DFT results

transition-state theory on ωB97M-V//r2SCAN+rVV10 gives the reaction O-H* + Ni(dmap)2 → O-Ni(dmap)* + Hdmap (Ni(dmap)2 = bis(1-dimethylamino-2-propoxo)nickel) on methylated amorphous SiO2 (a model of SiOCH), with 2.8 Si-CH3 and 1.4 OH per nm² (1.45 nm² cell, gas at 10 Pa) (remark: not checked against measurements; one patch of a glass that a learned potential made; the slab may have a lower form) an E_a,des of the gaseous product at 250 °C (Arrhenius) of 1.37 eV and a log10 of the rate coefficient for desorption of the gaseous product in s⁻¹ at 250 °C of 6.2.